{"formula": "clean TiN(100) surface", "case": "reaction [C6H6N]* + WCl5 → Cl* + [C6H6N]WCl4 at a full inhibitor layer of aniline (bound by aniline → C6H6N* + ½ H2; 4.5 per nm²), lateral cell area 1.78 nm², under 10 Pa of gas", "xc": "transition-state theory on rev-vdW-DF2//r²SCAN+rVV10", "remark": "not checked against measurements; from a constrained structure, not a true saddle; in the adsorbed product the ligand only bridges to the surface; the top may be a constrained point on the way into the layer; with estimated vibrations", "log10 of the rate constant of the reverse reaction in s⁻¹ at 400 °C": -7.3}
{"formula": "bare Cu(111)", "case": "reaction Ru(tmm)(CO)3 → Ru(tmm)(CO)2* + CO* (Ru(tmm)(CO)3 = tricarbonyl(trimethylenemethane)ruthenium) at a full inhibitor layer of diethyl sulfide (bound by Et2S → C4H9S* + ½ H2; 2.7 per nm²), less one molecule per cell,, 1.48 nm² cell, gas at 10 Pa", "xc": "transition-state theory on r²SCAN+rVV10", "remark": "not checked against measurements; the inhibitors move aside, over an unknown barrier; with estimated vibrations", "log10 of the rate constant of the reverse reaction in s⁻¹ at 250 °C": 7.0}